Computed values

Compound; Symmetry; System; Functional; Remark; Work function Φ [eV]
Sr6Sb3O2; -; slab cut parallel to the (101) plane, about 15 Å thick (on the ordered crystal's own axes), with S for the outermost O; vdW-DF2; doubtful; 3.2
GdSi; -; slab cut parallel to the (010) plane, about 8 Å thick; r2SCAN; -; 3.2
Ca3Mg4Y2; -; (0001) film, about 10 Å thick (on the ordered crystal's own axes); HSE06; doubtful: this k-mesh is coarse for a metal; 2.6
TaRuFeAl(110) surface; F-43m; 8.5 Å film; PBEsol; doubtful; 4.7